DFT results

crystal & case & functional & remark & Hf 4f chemical shift with respect to HfF$_4$ vapour (solid's binding energy from the Fermi level, vapour's from the vacuum level) [eV] \\
\hline
a-HfO$_2$ between two TiN(001) contacts (5.2 extra O/nm²) & Hf atom (bonded to 7 O at 2.02 to 2.32 Å; 3.1 Å from the defect's centre; 3.1 Å into the amorphous HfO2 from the electrode's outer plane) at Al on N's site (0.7 Å outside the electrode's outer plane) in a stack & LAK ΔSCF on r2SCAN geometries & atoms' shifts narrowly missed their lab check; one small model of the interface; the stack has a lower, rebuilt form; includes a wider rearrangement of the stack; atoms move off their sites; the oxide's binding energies are probably too high & -8.43 \\